H_i in a-In-Ge-O (In:Ge = 5:1), 155-atom sample no. 4, Fermi level at the conduction band minimum, against ½H2; HSE06 (relaxed in HSE06) (remark: a learned potential made the glass; not checked against measurements); minimum formation energy among the sites for charge +1: -1.37 eV; formation energy at the energetically preferred site for net charge -1, taking only the hydride form for the -1 state: 0.76 eV
interstitial H in amorphous In-Sn oxide (In:Sn = 9:1), 153-atom sample no. 6, Fermi level at the conduction band minimum, against ½H2; r²SCAN (remark: a learned potential made the glass; not checked against measurements; the trap may ionise in a larger cell; includes a lasting rearrangement of the glass); lowest formation energy over all sites for a hydroxyl next to two trapped electrons at charge -1: 0.47 eV
interstitial H in amorphous InGaZnO4 of low density (5.24 g/cm³), 168-atom sample no. 2, Fermi level at the conduction band minimum, against ½H2; HISS (remark: a learned potential made the glass; not checked against measurements; includes a lasting rearrangement of the glass); lowest formation energy over all sites for a hydroxyl next to two trapped electrons at charge -1: -0.37 eV
amorphous indium gallium tin oxide (In:Ga:Sn = 4:1:1 in atomic ratio) with interstitial hydrogen, 155-atom sample no. 3, Fermi level at the conduction band minimum, against ½H2; r²SCAN (remark: a learned potential made the glass; not checked against measurements; the trap may ionise in a larger cell; includes a lasting rearrangement of the glass); lowest formation energy over all sites for a hydroxyl next to two trapped electrons at charge -1: -0.01 eV
amorphous indium gallium magnesium oxide (In:Ga:Mg = 1:1:1 in atomic ratio) with interstitial hydrogen, 154-atom sample no. 1, Fermi level at the conduction band minimum, against ½H2; HISS (remark: a learned potential made the glass; not checked against measurements; includes a lasting rearrangement of the glass); lowest formation energy over all sites for a hydroxyl next to two trapped electrons at charge -1: -0.98 eV
H_i in a-In-W-O (In:W = 5:1), mean over samples, Fermi level at the conduction band minimum, against ½H2; r²SCAN (remark: a learned potential made the glass; not checked against measurements; single trapped electrons weren't searched, and may be lower in hybrids); minimum formation energy among the sites for charge +1: -1.05 eV; formation energy at the energetically preferred site for net charge -1, taking only the hydride form for the -1 state: 0.57 eV